We ran r2SCAN+rVV10 on ordered SnSe$_{0.25}$Te$_{1.75}$ (space group Cm, monoclinic) (at the lattice parameters of Mo$_4$SeTe$_7$) and found that its average nearest-neighbor distance is 2.831 Å and its mean bond length between the Sn site and its 6 nearest neighbours is 3.036 Å.
We ran GGA-PBEsol on IrPt$_2$Ag (space group Pmmm, orthorhombic) (at the lattice parameters of IrPt$_2$Cu) and found that its average nearest-neighbor distance is 2.650 Å and its mean bond length between the Ag site and its 12 nearest neighbours is 2.716 Å.
When YBiO$_4$ (space group C2/c, monoclinic) (at the lattice parameters of LaBiO$_4$) is calculated with r²SCAN, the average nearest-neighbor distance is 2.147 Å and the mean bond length between the Y site and its 8 nearest neighbours is 2.508 Å.
When KBrCl$_2$ (space group P6$_3$/mmc, hexagonal) (at the lattice parameters of RbBrCl$_2$) is calculated with r²SCAN, the average nearest-neighbor distance is 2.650 Å and the mean bond length between the K site and its 6 nearest neighbours is 3.323 Å.
We ran r²SCAN on CsCuCdS$_2$ (space group Cmme, orthorhombic) (at the lattice parameters of CsCuCdSe$_2$) and found that its average nearest-neighbor distance is 2.569 Å and its S-site bond distance averaged over the first neighbor shell is 2.159 Å.
When Ti$_2$MoGa (space group P4/mmm, tetragonal) (at the lattice parameters of Ti$_2$MoAl) is calculated with r²SCAN, the average nearest-neighbor distance is 2.738 Å and the mean bond length between the Ga site and its 14 nearest neighbours is 2.959 Å.
When ordered HgIn$_{0.5}$Al$_{0.5}$Br$_2$ (space group P1, triclinic) (at the lattice parameters of Hg$_2$InAlCl$_4$) is calculated with GGA-PBEsol, the average nearest-neighbor distance is 2.587 Å and the Br-site bond distance averaged over the first neighbor shell is 2.309 Å.
When MgSc$_2$CAs (space group P4/mmm, tetragonal) (at the lattice parameters of MgSc$_2$CSb) is calculated with r²SCAN, the average nearest-neighbor distance is 2.409 Å and the mean bond length between the As site and its 12 nearest neighbours is 3.171 Å.
We ran HSE on Cs$_2$HgSiSe$_4$ (space group I$\bar{4}$, tetragonal) (at the lattice parameters of Cs$_2$HgGeSe$_4$) and found that its average nearest-neighbor distance is 2.703 Å and its mean bond length between the Si site and its 4 nearest neighbours is 2.295 Å.
We ran r²SCAN on Ti$_6$PdPt (space group Pm$\bar{3}$, cubic) (+2.25% biaxial strain parallel to (110), zero out-of-plane strain) and found that its average nearest-neighbor distance is 2.597 Å, its shortest center-to-vertex distance in the Pt coordination polyhedron is 2.799 Å and its largest Pt–ligand distance in the first coordination shell is 2.880 Å.
We ran HSE on ordered Sn$_{0.1}$Si$_{0.3}$Ge$_{0.6}$ (space group Cm, monoclinic) (strained +2.25% in shear between [010] and [100]) and found that its average nearest-neighbor distance is 2.420 Å, its shortest center-to-vertex distance in the Si coordination polyhedron is 2.398 Å and its largest Si–ligand distance in the first coordination shell is 2.583 Å.
We ran r²SCAN on Li$_2$TaBiO$_6$ (space group R3, rhombohedral) (+1.5% biaxial strain parallel to (0001), zero out-of-plane strain) and found that its average nearest-neighbor distance is 1.996 Å, its shortest center-to-vertex distance in the Ta coordination polyhedron is 1.947 Å and its largest Ta–ligand distance in the first coordination shell is 2.043 Å.
When ZnCuSi (space group F-43m) (on the lattice of AuCuSi) is calculated with r²SCAN, the average nearest-neighbor distance is 2.487 Å and the mean bond length between the Zn site and its 4 nearest neighbours is 2.487 Å.
When Sc$_2$SiGeO$_7$ (space group Cm, monoclinic) (-2.25% biaxial strain parallel to (001), zero out-of-plane strain) is calculated with r²SCAN, the average nearest-neighbor distance is 1.730 Å, the shortest center-to-vertex distance in the Ge coordination polyhedron is 1.728 Å and the largest Ge–ligand distance in the first coordination shell is 1.739 Å.
We ran r²SCAN on ordered Ta$_{0.5}$Nb$_{0.5}$As$_{0.5}$P$_{0.5}$ (space group Pc, monoclinic) (+1.5% biaxial strain parallel to (010), zero out-of-plane strain) and found that its average nearest-neighbor distance is 2.579 Å, its shortest center-to-vertex distance in the P coordination polyhedron is 2.569 Å and its largest P–ligand distance in the first coordination shell is 2.645 Å.
We ran r²SCAN on ordered LiAl$_{0.5}$Ga$_{0.5}$I$_4$ (space group C2, monoclinic) (under uniaxial strain of +1.5% in the [001] direction, other dimensions fixed) and found that its average nearest-neighbor distance is 2.604 Å, its shortest center-to-vertex distance in the Li coordination polyhedron is 2.796 Å and its largest Li–ligand distance in the first coordination shell is 2.801 Å.